Sn7Ge3Si4 (Cm), Bi substituting for Sn (site 3 of 7), 1 in 21 / r²SCAN / D(E) averaged from about 0.4 eV below to about 0.4 eV above EF: 0.203 states/eV per atom
Cu2GeTe3 (Imm2), (010) facet, 18.8 Å thick / GAM / work function φ: 4.47 eV
BaAgZn2 (R-3m), (11-20) facet, 4.5 Å thick / r2SCAN+SOC / D(E) averaged from about 0.2 eV below to about 0.2 eV above EF: 0.683 states/eV per atom
BaAgGaGe2 (I-4m2), (100) facet, 9.2 Å thick / r²SCAN / ⟨dNN⟩: 2.756 Å / separation of the film's two opposite outermost atomic planes: 7.191 Å / shortest interatomic distance: 2.531 Å
Sr2AuZn3 (Fmmm), neutral Zn vacancy (V(Zn)) (site 2 of 2), 36 atoms/cell / r²SCAN / D(E) averaged from about 0.4 eV below to about 0.4 eV above EF: 0.594 states/eV per atom
Zr2CoNiSb2 (I-42d) / PBEsol / volume per atom: 18.4 Å^3/atom
Ti2Fe3Ge2 (R3m), neutral Ge self-interstitial (Ge(i)), 28-atom cell, μi = μi(pure element) / PBEsol / E_form: -0.70 eV
BaIrRhCu (R3m), neutral Cu vacancy (V(Cu)), 32 atoms/cell / r²SCAN / D(E) averaged from about 0.4 eV below to about 0.4 eV above EF: 0.598 states/eV per atom / spin polarisation in the vicinity of the Fermi level: -35.77 % / maximum spin magnetic moment on a single atom: 0.627 μB